Calculated properties

Task: estimate the optB88-vdW//rev-vdW-DF2 result for the reaction Cu(Cp)* + O* → Cu(cyclo[CCHCHCHCH])* + OH* on Cu(111) (remark: the same calculation in rev-vdW-DF2 missed its lab check).
Answer: transition-state energy relative to the separately adsorbed reactants 1.08 eV

Task: estimate the PBEsol ΔSCF on r2SCAN+rVV10 geometries result for a surface Co atom (bonded to 9 Co, and to Al of the adsorbate; level with the adsorbate-free surface's top heavy atom; one of 3 alike) beside reacted AlHMe2 (split into CH3Al (on Co), H (on Co) and CH3 (on Co)) on bare Co(0001) (coverage 1.19 per nm²) (remark: its lab check passed, but had no case like this; other products may be lower; about the mean of a spin-split line).
Answer: XPS chemical shift of Co 2p3/2 from the substrate component -0.13 eV

Q: What does PBEsol give for the band of the N-H stretch of hydrogen-bonded NH2 bonded to Ga (one mode per cell) at the reacting site after the step N-H* + HfCl4 → N-HfCl3* + HCl on GaN(10-10) slab with a single H adsorbed on every top-layer N and a single NH₂ on every top-layer Ga (1.0 nm² cell) (remark: the product may have lower forms)?
A: The bond length averaged over the stretching bonds is 1.045 angstrom.

Q: What does r2SCAN-D4/SMD//B3LYP-D4 give for the aqueous cleavage of the Si-Si bond of SiH(OH)-Si on an edge of a ten-atom cage cut from silicon and capped with H, as on a (100) face (a cluster model of silicon) by acid hydrolysis with H3O⁺ (3 further explicit waters, etchant at 1 mol/L, direct path with no adduct) (remark: this method missed its lab check; probably too high, as the hydronium must stay beside the bond)?
A: The G_rel of the reactant complex (RC) at 25 °C, with the infinitely separated reactants set to zero is 25.1 kJ mol⁻¹, the Gibbs energy of activation Δ‡G at 25 °C for step 1 (silicon–oxygen bond formation, silicon–silicon bond cleavage and hydrogen transfer) referenced to the separated reactants is 133.0 kJ mol⁻¹, the ΔG(INT) relative to isolated reactants (bond cleaved, new group on central atom, T = 25 °C) is 119.8 kJ mol⁻¹ and the Gibbs free energy of the product complex relative to the separated reactants at 25 °C is -25.1 kJ mol⁻¹.